At the PBEsol level, ZrTi7Si8 [Pmmm] (+2% uniaxial strain along [100]) shows a density of states within about 0.4 eV of the Fermi energy of 0.588 states/eV per atom and a uniaxial stress (tension positive) of 2.391 GPa. According to PBEsol, L12 AlPt3 has a density of states within about 0.2 eV of the Fermi energy of 0.656 states/eV per atom and a Fermi-surface average of vF of 3.854 10⁵ m/s. According to PW91, the magnesium zinc oxide MgZnO2 [P3m1, No. 156] (under 16 GPa pressure) has a V/N of 10.5 Å³/atom. At the LDA level, the Co-Pt-Ni compound CoPt2Ni [P3m1, No. 156] shows a V/N of 12.8 Å³/atom. At the PBE level, Na2Cs2PBr [P4mm, No. 99] shows a G_Hill of 6.39 GPa, a VRH Young's modulus of 16.36 GPa, a C11 of 28.74 GPa, a C12 of 2.23 GPa and a C13 of 8.47 GPa. According to LDA, the cobalt nickel silicide Co3Ni2Si10 [R-3m, No. 166] ((11-20) biaxial strain, ε = -4.5%) (remark: doubtful) has a strain energy Es of 65.22 meV atom⁻¹. At the optB86b-vdW level, SnGeSe4 [P-3m1, No. 164] (remark: doubtful) shows a density of states within about 0.2 eV of the Fermi energy of 0.236 states/eV per atom. According to PBE+D3(BJ), Zn2SeS [P-4m2, No. 115] ((001) biaxial strain, ε = +2%) (remark: without LO-TO splitting) has an ω_max(Γ) of 284 cm^-1. According to LDA (VWN), the tin titanium telluride SnTiTe4 [P-3m1, No. 164] (under 1.5 GPa pressure) has a density of states within about 0.2 eV of the Fermi energy of 0.568 states/eV per atom. At the PBEsol level, rhombohedral Sb [R-3m, No. 166] ((0001) biaxial strain, ε = -0.5%) (remark: doubtful) shows a density of states within about 0.2 eV of the Fermi energy of 0.082 states/eV per atom. According to PET-OMat-S (machine-learned potential), the scandium indium gallium nitride Sc2InGa3N6 [Pm, No. 6] ((010) biaxial strain, ε = -1.5%) has a V/N of 10.7 Å³/atom. According to PBEsol, rock salt CsCl (-1% uniaxial deformation along [111]) has a strain energy Es of 0.159 meV atom⁻¹ and a uniaxial stress (tension positive) of -0.100 GPa.